Formula, Theory, Remark, Result
the gas-phase reaction MnCp(CO)2(NMe3) → MnCp(CO)2 + NMe3, a collision-limit estimate on ωB97M-V//PBE0-D3(BJ), "not checked against measurements; unsure, as CCSD(T) disagrees; a ground state's spin is unsure", log10 of the upper-bound first-order rate constant (s⁻¹) in the high-pressure limit at 200 °C 8.6; log10 of the upper-bound first-order rate constant (s⁻¹) in the high-pressure limit at 300 °C 10.7; log10 of the upper-bound first-order rate constant (s⁻¹) in the high-pressure limit at 400 °C 12.1
gas-phase reaction BiMe2(OSiMe3) → BiMe2 + OSiMe3, a collision-limit estimate on r2SCAN-D4//PBE0-D3(BJ), not checked against measurements, log10 of the upper-bound first-order rate constant (s⁻¹) in the high-pressure limit at 200 °C -14.8; log10 of the upper-bound first-order rate constant (s⁻¹) in the high-pressure limit at 300 °C -8.9; log10 of the upper-bound first-order rate constant (s⁻¹) in the high-pressure limit at 400 °C -4.7
gas-phase reaction Zr(MeCp)2Me(OMe) → Zr(MeCp)Me(OMe) + MeCp, a collision-limit estimate on ωB97M-V//PBE0-D3(BJ), not checked against measurements, log10 of the upper-bound first-order rate constant (s⁻¹) in the high-pressure limit at 200 °C -20.5; log10 of the upper-bound first-order rate constant (s⁻¹) in the high-pressure limit at 300 °C -13.2; log10 of the upper-bound first-order rate constant (s⁻¹) in the high-pressure limit at 400 °C -8.0
gas-phase reaction RuBr4 → RuBr3 + Br, a collision-limit estimate on r2SCAN-D4//PBE0-D3(BJ), not checked against measurements, log10 of the upper-bound first-order rate constant (s⁻¹) in the high-pressure limit at 200 °C -5.4; log10 of the upper-bound first-order rate constant (s⁻¹) in the high-pressure limit at 300 °C -1.3; log10 of the upper-bound first-order rate constant (s⁻¹) in the high-pressure limit at 400 °C 1.6
gas-phase reaction CoCp(CO)(NMe3) → CoCp(CO) + NMe3, a collision-limit estimate on CCSD(T)//PBE0-D3(BJ), not checked against measurements; a ground state's spin is unsure; a large T1 diagnostic, log10 of the upper-bound first-order rate constant (s⁻¹) in the high-pressure limit at 200 °C 10.0; log10 of the upper-bound first-order rate constant (s⁻¹) in the high-pressure limit at 300 °C 11.4; log10 of the upper-bound first-order rate constant (s⁻¹) in the high-pressure limit at 400 °C 12.3
the gas-phase reaction Ta(iBu)F4 → TaF4 + iBu, a collision-limit estimate on ωB97M-V//PBE0-D3(BJ), not checked against measurements, log10 of the upper-bound first-order rate constant (s⁻¹) in the high-pressure limit at 200 °C -11.0; log10 of the upper-bound first-order rate constant (s⁻¹) in the high-pressure limit at 300 °C -5.6; log10 of the upper-bound first-order rate constant (s⁻¹) in the high-pressure limit at 400 °C -1.8
the gas-phase reaction RuBr2 → RuBr + Br, a collision-limit estimate on ωB97M-V//PBE0-D3(BJ), "not checked against measurements; unsure, as CCSD(T) disagrees; spin-orbit coupling is treated only roughly", log10 of the upper-bound first-order rate constant (s⁻¹) in the high-pressure limit at 200 °C -18.1; log10 of the upper-bound first-order rate constant (s⁻¹) in the high-pressure limit at 300 °C -12.1; log10 of the upper-bound first-order rate constant (s⁻¹) in the high-pressure limit at 400 °C -7.8
gas-phase reaction Ti(NMe2)3(OSiH3) → Ti(NMe2)2(OSiH3) + NMe2, a collision-limit estimate on CCSD(T)//PBE0-D3(BJ), not checked against measurements, log10 of the upper-bound first-order rate constant (s⁻¹) in the high-pressure limit at 200 °C -17.6; log10 of the upper-bound first-order rate constant (s⁻¹) in the high-pressure limit at 300 °C -11.0; log10 of the upper-bound first-order rate constant (s⁻¹) in the high-pressure limit at 400 °C -6.3
the gas-phase reaction Cu(MeCp)2 → Cu(MeCp) + MeCp, a collision-limit estimate on ωB97M(2)//PBE0-D3(BJ), not checked against measurements, log10 of the upper-bound first-order rate constant (s⁻¹) in the high-pressure limit at 200 °C -5.1; log10 of the upper-bound first-order rate constant (s⁻¹) in the high-pressure limit at 300 °C -0.8; log10 of the upper-bound first-order rate constant (s⁻¹) in the high-pressure limit at 400 °C 2.2
the gas-phase reaction [ZrMe4]2 → 2 ZrMe4, a collision-limit estimate on r2SCAN-D4//PBE0-D3(BJ), not checked against measurements; at the collision or kT/h limit, log10 of the upper-bound first-order rate constant (s⁻¹) in the high-pressure limit at 200 °C 13.0
the gas-phase reaction [PbBr2]2 → 2 PbBr2, a collision-limit estimate on CCSD(T)//PBE0-D3(BJ), not checked against measurements, log10 of the upper-bound first-order rate constant (s⁻¹) in the high-pressure limit at 200 °C 5.3; log10 of the upper-bound first-order rate constant (s⁻¹) in the high-pressure limit at 300 °C 7.7; log10 of the upper-bound first-order rate constant (s⁻¹) in the high-pressure limit at 400 °C 9.4
gas-phase reaction AlCl2(SH) → AlCl2 + SH, a collision-limit estimate on ωB97M(2)//PBE0-D3(BJ), not checked against measurements, log10 of the upper-bound first-order rate constant (s⁻¹) in the high-pressure limit at 200 °C -25.5; log10 of the upper-bound first-order rate constant (s⁻¹) in the high-pressure limit at 300 °C -18.0; log10 of the upper-bound first-order rate constant (s⁻¹) in the high-pressure limit at 400 °C -12.8